Simulation summary

formula & symmetry & system & functional & remark & theoretical minimum direct band gap [eV] \\
\hline
In1 Se3 Y1 & #156 & 2D slab, 1 layer & HSE06+D3(BJ) & - & 1.153 \\
Ca2 Mg1 O3 & #71 & (100) facet, 9.7 Å film & DFT-HSE06 & - & 3.244 \\
Cs2CuAuBr6 & I4/mmm & (100) surface, 7.5 Å film & HISS+SOC & - & 2.457 \\
Si1 Sr1 Zn1 & #194 & (11-20) facet, 6.4 Å film & DFT-HSE06 & doubtful & 0.216 \\
ordered MgSe$_{0.25}$Te$_{0.75}$ & #160 & - & HSEsol & - & 2.706 \\
I1 N3 Rb2 & #127 & - & HISS & - & 5.659 \\
K1 Te2 Y1 & #166 & (10-10) facet, 5.1 Å film & DFT (LDA) & - & 0.683 \\
ordered InGa$_{0.5}$Al$_{0.5}$Se$_3$ & #15 & - & DFT-r2SCAN & - & 1.039 \\